Simulation summary

We ran DFT-PBEsol on neutral Va_{O} (site 7 of 8) in Cd3Ga2GeO8 (Cm, monoclinic) (supercell of 28 atoms) and found that its calculated largest energy gap near the Fermi level is 0.381 eV and its calculated energy gap between occupied and unoccupied states is 0.381 eV.
We ran MS-B86bl on Sb_{Ge} in Sc4Ge2O (I4/mmm, tetragonal) (1 out of 10) and found that its density of states within about 0.4 eV of the Fermi energy is 0.737 states/eV per atom.
We ran DFT-HSE06 on K2AuCoO4(010) (Amm2, orthorhombic) (8.8 Å slab) and found that its mean NN distance is 2.040 Å, its slab thickness d between the centres of the outermost atoms is 6.638 Å and its shortest nearest-neighbor distance is 1.817 Å.
When Cl_{S} in a sheet of MoSSe (1 out of 12) is calculated with r2SCAN+D3(BJ)-ATM (remark: doubtful), the energy of substitution is 1.06 eV.
When neutral Va_{Cu} (next to 8 Al and 3 Pt) in PtNiCu2Al6 (P3m1, trigonal) (supercell of 30 atoms) is calculated with vdW-DF2, the density of states within about 0.4 eV of the Fermi energy is 0.209 states/eV per atom.
We ran DFT-HSE06 on MnNiSn(110) (F-43m, cubic) (8.2 Å slab) (remark: doubtful) and found that its spin polarization near E_F is 5.66 %.
When the (100) surface of W3CrB4 (Imm2) (6.1 Å film) is calculated with SevenNet-0 (machine-learned potential), the specific surface energy is 2.66 J m⁻².
We ran DFT-PBEsol on Pd2AuZn6(10-10) (P-62m, hexagonal) (6.4 Å slab) and found that its calculated band gap is 0.00 eV.
We ran DFT-HSE06 on Zn_{Pt} (next to 4 Mg and 8 Pt) in MgPt6Ga (P4/mmm, tetragonal) (1 out of 24) and found that its density of states within about 0.4 eV of the Fermi energy is 0.496 states/eV per atom.
We ran DFT-PBEsol on Gd_{W} in tetragonal barium tungstate (1 out of 4) and found that its net μ_spin per cell is 4 μ_B and its maximum atom-resolved spin moment is 6.589 μ_B.
We ran MACE-MPA-0 (machine-learned potential) on neutral Va_{Y} (site 1 of 3) in Y4S3O4 (Amm2, orthorhombic) (33 atoms per supercell, pure elements as reference) and found that its energy of formation is 8.71 eV.
We ran r2SCAN+D3(BJ) on neutral Te_{Ga} (site 6 of 8) in Ga8TeSe5S2 (P1, triclinic) (supercell of 32 atoms) and found that its mean outward relaxation of the nearest neighbours around the defect is 0.271 Å and its greatest distance moved by any host atom is 0.777 Å.
We ran LDA+SOC on the (100) surface of Np2Ni2In (P4/mbm) (10.5 Å film) (remark: not the ground state; doubtful: it includes the strain energy of another functional's geometry) and found that its specific surface energy is 1.87 J m⁻².
When Au5Ag (P-62m, hexagonal) is calculated with DFT-HSE06, the density of states within about 0.2 eV of the Fermi energy is 0.249 states/eV per atom.
When Pd_{Rh} in Ti2Rh (I4/mmm, tetragonal) (1 out of 9) is calculated with TM (remark: doubtful: it includes the strain energy of another functional's geometry), the energy of substitution is 0.72 eV.
When Nb3VMo2Si2 (Pmm2) is calculated with PET-OMat-S (machine-learned potential), the formation energy from the elements is -0.36 eV per atom.
We ran GAM on CrRu5Al4 (P4/mmm) and found that its calculated band gap is 0.00 eV.
When W substituting for Ta (site 1 of 3) in Ta3Nb5C4 (P3m1) (1 in 12) is calculated with r2SCAN+rVV10+SOC, the density of states within about 0.4 eV of the Fermi energy is 0.329 states/eV per atom.
We ran HISS on Cr_{Cu} in CuTi2Te4 (I4_1/amd, tetragonal) (1 out of 4) and found that its net μ_spin per cell is 10.37 μ_B and its maximum atom-resolved spin moment is 3.708 μ_B.
When Al_{Ge} (site 3 of 3) in Sr2Pt3AgGe4 (C222, orthorhombic) (1 out of 12) is calculated with MACE-MPA-0 (machine-learned potential), the energy of substitution is -0.28 eV.
When CaMg4Pd2(001) (P4_2/mnm, tetragonal) (4.4 Å slab) is calculated with r2SCAN+rVV10, the specific surface energy is 1.03 J m⁻².
When AsP (P3m1) is calculated with SCAN+rVV10, the density of states within about 0.4 eV of the Fermi energy is 0.127 states/eV per atom.
When Ta3In2Se6(10-11) (R32, rhombohedral) (15.1 Å slab) is calculated with DFT-PBEsol, the mean NN distance is 2.634 Å, the slab thickness d between the centres of the outermost atoms is 14.54 Å and the shortest nearest-neighbor distance is 2.451 Å.
When Ba6PtNi (P-31c, trigonal) is calculated with DFT-r2SCAN, the lattice parameter a is 7.800 Å, the cell length c is 14.89 Å, the calculated density is 4.561 g cm⁻³, the mean NN distance is 3.148 Å and the shortest nearest-neighbor distance is 3.147 Å.
When Ga_{Si} (site 4 of 8) in Si8CGe7 (Pm, monoclinic) (6.25% Ga-doped) is calculated with DFT-PBEsol, the density of states within about 0.4 eV of the Fermi energy is 0.145 states/eV per atom.
When SrB2C2(100) (I4/mcm, tetragonal) (10.8 Å slab) is calculated with DFT-PBEsol, the E_vac − E_CBM is 3.50 eV.
We ran GAM on Zr4TiZn(101) (P4/mmm, tetragonal) (9.0 Å slab) and found that its calculated band gap is 0.00 eV.
When Hf5TiRh4(101) (P4/mmm, tetragonal) (9.6 Å slab) is calculated with DFT-PBEsol, the specific surface energy is 2.47 J m⁻².
We ran DFT-PBEsol on the (11-20) surface of HfTa2MoC3 (R3m) (7.8 Å film) and found that its specific surface energy is 3.55 J m⁻².
We ran TASK on Br_{O} (site 3 of 4) in lanthanum tantalate (Cmc2_1, orthorhombic) (1 out of 16) and found that its calculated largest energy gap near the Fermi level is 3.976 eV and its calculated energy gap between occupied and unoccupied states is 0.000 eV.
When Sc substituting for Co in B2 CoFe (Pm-3m) (12.5% Sc) is calculated with WC, the density of states within about 0.4 eV of the Fermi energy is 0.836 states/eV per atom, the spin polarization near E_F is -55.65 %, the net μ_spin per cell is 31.84 μ_B and the maximum atom-resolved spin moment is 2.557 μ_B.
When Sn_{In} in CaAu2In (P6_3/mmc, hexagonal) (1 out of 8) is calculated with BEEF-vdW, the density of states within about 0.4 eV of the Fermi energy is 0.427 states/eV per atom.